DFT results

r2SCAN meta-GGA run on monoclinic Sc₂RhO₅ in C2/m (remark: the magnetic order is undecided) finished: net magnetization = 0.12 μB/atom
r2SCAN meta-GGA run on monoclinic La₆O₈(O₂) in P2₁/c finished: net magnetization = 0.00 μB/atom
r2SCAN meta-GGA run on triclinic BaVSe₄ in P1 finished: net magnetization = 0.00 μB/atom
r2SCAN+U run on triclinic Hf₂MoO₆ in P1̄ (remark: the magnetic order is undecided) finished: net magnetization = 0.22 μB/atom
r2SCAN+rVV10 run on orthorhombic Na₄AlNH₄ in Cmc2₁ finished: net magnetization = 0.00 μB/atom
r2SCAN+rVV10 run on rhombohedral MgCN₂ in R3̄m finished: net magnetization = 0.00 μB/atom
r2SCAN meta-GGA run on orthorhombic Bi₂InOsO₇ in Amm2 finished: net magnetization = 0.00 μB/atom
r2SCAN meta-GGA run on monoclinic AgGeF₃ in C2/m finished: net magnetization = 0.00 μB/atom
r2SCAN meta-GGA run on Sr3IrO5 in P21 (remark: the magnetic order is undecided) finished: net magnetization = 0.11 μB/atom
r2SCAN meta-GGA run on rhombohedral MgSnN₂ in R3̄m finished: net magnetization = 0.00 μB/atom
r2SCAN meta-GGA run on hexagonal In₂AlVO₆ in P6̄m2 (remark: the magnetic order is undecided) finished: net magnetization = 0.20 μB/atom
r2SCAN+U run on monoclinic Li₈Mn₃Ge₄O₁₅ in Cm (remark: the magnetic order is undecided) finished: net magnetization = 0.17 μB/atom